{"formula": "low-density non-crystalline InGaZnO₄ (mass density 5.24 g/cm³)", "case": "O atom (bonded to 2 In and 1 Ga at 1.83 to 2.14 Å), defect-free, quenched sample 4", "xc": "LAK on r2SCAN geometries", "remark": "such values missed their lab check; a learned potential made the glass", "quadrupole coupling C_Q of ¹⁷O [MHz]": 4.98}
{"formula": "amorphous indium gallium oxide with an atomic In:Ga ratio of 3:1", "case": "O atom (bonded to 3 In and 1 Ga; 3.06 Å from the defect) at an O vacancy holding one H (charge -1; as H on metal; the missing O was bonded to 1 In and 2 Ga; nearest metals Ga at 1.7 Å, Ga at 1.9 Å, In at 2.0 Å, In at 3.2 Å and Ga at 3.2 Å)", "xc": "HSE06 on r2SCAN geometries", "remark": "such values missed their lab check; a learned potential made the glass; it may ionize in a larger cell; metals trap two of the electrons, and in HSE06 such forms are almost never as stable as charge +1", "quadrupole coupling C_Q of ¹⁷O [MHz]": 2.99}
{"formula": "amorphous indium gallium zinc oxide with an atomic ratio of In:Ga:Zn = 4:1:1", "case": "O atom (bonded to 3 In and 1 Ga; 3.72 Å from the defect) at an O vacancy (charge 0; the missing O was bonded to 3 In and 1 Zn; nearest metals In at 1.7 Å, In at 2.1 Å, Zn at 2.3 Å, In at 2.4 Å and Zn at 3.3 Å)", "xc": "HSE06 on r2SCAN geometries", "remark": "such values missed their lab check; a learned potential made the glass; it may ionize in a larger cell", "quadrupole coupling C_Q of ¹⁷O [MHz]": 2.17}